DFT results

| Crystal | Symmetry | System | Method | Work function [eV] |
|---|---|---|---|---|
| NiW | P4/mmm | (110) surface, film thickness 7.5 Å | r²SCAN | 4.39 |
| MoW₂Si₆ | C222 | (001) surface, film thickness 6.6 Å | r²SCAN | 4.15 |